First-principles data

Al<sub>7</sub>P<sub>6</sub>As (Imm2, No. 44), Mg<sub>Al</sub> (site 1 of 4), 1-in-14 replacement | BLYP (remark: doubtful: it includes the strain energy of another functional's geometry) | energy of substitution 1.27 eV
MoWS<sub>3</sub>Se (P-1, No. 2), Re<sub>Mo</sub>, 1-in-4 replacement | r2SCAN+rVV10 | calculated largest energy gap near the Fermi level 0.477 eV | calculated E<sub>LUMO</sub> − E<sub>HOMO</sub> 0.000 eV
Ca2Nb2O7 (C2/m), (110) surface, 10.9 Å film | PBEsol | surface energy per unit area 0.74 J/m2
AlGaInAs<sub>3</sub>(11-20) slab (P3m1, No. 156), 10.3 Å thin film | PBEsol+D3(BJ) | electron affinity (EA) 4.12 eV
In4AlP5 (I-4m2) | LDA | S-wave velocity of the polycrystalline material 2.839 km/s | elastic-constant Debye temperature T<sub>D</sub> 326.7 K
SnAg<sub>2</sub>SeTe<sub>2</sub> (Cm, No. 8), Cu<sub>Ag</sub>, 1-in-12 replacement | HSE06 | calculated largest energy gap near the Fermi level 0.442 eV | calculated E<sub>LUMO</sub> − E<sub>HOMO</sub> 0.442 eV
Cu<sub>2</sub>LaP<sub>2</sub>(100) slab (I4/mmm, No. 139), 11.6 Å thin film | r2SCAN | electronic density of states near the Fermi level (within about 0.2 eV) 0.262 states/eV per atom
RhMg<sub>2</sub>Ca<sub>8</sub> (C2/m, No. 12) | r2SCAN | ΔE<sub>f</sub> -0.10 eV/atom
La2Rh3Ge (P63/mmc), neutral Ge vacancy, 36-atom cell | HSE06 | electronic density of states near the Fermi level (within about 0.4 eV) 0.477 states/eV per atom
W3AlO8 (P-1), S substituting for O (site 2 of 8), 1 in 32 | mBEEF | electronic density of states near the Fermi level (within about 0.4 eV) 0.296 states/eV per atom
AgCl(11-20) slab (R3m, No. 160), 8.4 Å thin film | PBEsol | VBM depth below vacuum 6.50 eV; vs expt.: AgCl (Fm-3m): ionisation energy = 7.55 eV (UPS)
PbZnBa (Cmcm, No. 63) | r2SCAN | calculated band gap 0.00 eV
Al<sub>5</sub>CuMn<sub>4</sub>(110) slab (P4/mmm, No. 123), 7.8 Å thin film | HSE06 | calculated band gap 0.00 eV
Ta4V3C7 (R-3m) | HSE06 | electronic density of states near the Fermi level (within about 0.4 eV) 0.340 states/eV per atom
Si2CN4 (Aea2), Sn substituting for C, 1 in 4 | LDA | calculated largest energy gap near the Fermi level 1.780 eV | calculated E<sub>LUMO</sub> − E<sub>HOMO</sub> 1.780 eV
Al<sub>3</sub>CuAg<sub>4</sub>(110) slab (P2/m, No. 10), 7.4 Å thin film | r2SCAN+D4+SOC (remark: doubtful: it includes the strain energy of another functional's geometry) | surface energy per unit area 1.03 J/m2
SnTe3 (P4/mmm) | WC+SOC | electronic density of states near the Fermi level (within about 0.2 eV) 0.515 states/eV per atom
MnCr<sub>2</sub>V (F-43m, No. 216) | WC (remark: doubtful) | total magnetic moment per atom 0.02 μB per atom
MoYRa<sub>2</sub>O<sub>6</sub>(110) slab (Fm-3m, No. 225), 8.9 Å thin film | r2SCAN | electronic density of states near the Fermi level (within about 0.2 eV) 0.508 states/eV per atom
Al<sub>5</sub>CuNi<sub>3</sub>Ir (P4mm, No. 99), neutral V<sub>Ni</sub> (next to 8 Al), 40-atom simulation cell | PBEsol | electronic density of states near the Fermi level (within about 0.4 eV) 0.321 states/eV per atom
ZnCaPH (P6<sub>3</sub>mc, No. 186) | BLYP | hole eff. mass (directional harmonic avg.) 0.416 m_e
InPdBa(001) slab (C2/m, No. 12), 5.7 Å thin film | HISS | WF 2.13 eV
Mg6MnGa2, (10-10) film, about 14 Å thick (on the ordered crystal's own axes) | PBEsol (remark: not the ground state) | electronic density of states near the Fermi level (within about 0.2 eV) 0.634 states/eV per atom | spin polarization around the Fermi energy -37.27 % | maximum atom-resolved spin moment 3.411 Bohr magnetons
NiCr<sub>5</sub>S<sub>8</sub> (P-1, No. 2) | PBEsol (remark: not the ground state) | ΔE<sub>f</sub> -0.67 eV/atom